* ordered Mg0.25Cd0.75Se0.5Te0.5 (P3m1): SCAN (remark: doubtful: it includes the strain energy of another functional's geometry) formation energy -0.73 eV/atom
* Cu3ZnV8O16 (C2): PBE+U formation energy -2.14 eV/atom
* As2InB3N6 (P3m1): LDA (remark: doubtful: it includes the strain energy of another functional's geometry) formation energy -0.01 eV/atom
* ordered RuGe0.25Si0.75 (Pm): r2SCAN (remark: doubtful: it includes the strain energy of another functional's geometry) formation energy -0.47 eV/atom
* PtPdCo2Si4 (Pm): MACE-MPA-0 (machine-learned potential) formation energy -0.55 eV/atom
* MoAg6 (Fm-3m): MACE-MPA-0 (machine-learned potential) formation energy 0.50 eV/atom
* YSc3AlN5 (Cm): LDA (remark: doubtful: it includes the strain energy of another functional's geometry) formation energy -1.99 eV/atom
* CoCuIn2 (P4/mmm): PBE (remark: not the ground state; doubtful: it includes the strain energy of another functional's geometry) formation energy 0.17 eV/atom
* HfNbMo2 (P2/m): PET-MAD-S 1.6 (machine-learned potential) formation energy 0.00 eV/atom
* PtAg (P63/mmc): PBEsol formation energy -0.04 eV/atom
* Na2BiAsSnS6 (P3): SevenNet-l3i5 (machine-learned potential) formation energy -0.55 eV/atom
* ordered Hf0.5Zr0.5N (P4/mmm): PET-OMAD-S (machine-learned potential) formation energy -1.96 eV/atom